First-principles data

When the first transition state in the aqueous cleavage of the W-N bond of WO2(OH)-NHWO2OH (a cluster model of the oxidised surface of a nitride of W) by H3PO4 (3 further explicit waters, etchant at 1 mol/L, a path on which the metal first binds the new group; at this point: W-O forms and H transfer) is calculated with ωB97M-V/SMD//B3LYP-D4, the W-N WBO (bond to leaving group) is 0.45, the intrinsic atomic orbital partial charge on the central tungsten atom is 2.06 e, the leaving N atom charge (IAO) is -0.95 e and the Wiberg bond order of the W–O bond being formed is 0.08.